DFT results

Calculations on Sr3(BO3)P [P63/mmc] with Boltzmann equation in r²SCAN+rVV10 yield a share of the lattice thermal conductivity that is tunnelling between modes at 300 K by the Boltzmann equation in r2SCAN of 5.21 %, a ratio of the best direction's lattice thermal conductivity to the worst's at 300 K by the Boltzmann equation in r2SCAN of 1.09, a lattice thermal conductivity in its worst direction at 300 K by the Boltzmann equation in r2SCAN of 3.18 W/(m K), a mean width of the phonons, as a share of their frequency, at 300 K by the Boltzmann equation in r2SCAN of 2.00 % and a mean lattice thermal conductivity in r2SCAN with dispersion forces at 300 K of 3.38 W/(m K).
With r2SCAN meta-GGA, we obtain for ZrNbSb [I4/mmm] a formation energy of -0.6 eV/atom.
Calculations on Y2MgN [P63/mmc] with r2SCAN meta-GGA yield a volume of 22 Å³/atom.
Calculations on MgAs2 [I4122] with phonons at Γ and the response to a field (r²SCAN) yield a static permittivity, as AMSET was given it of 12.9 and a polar phonon's effective energy of 24 meV.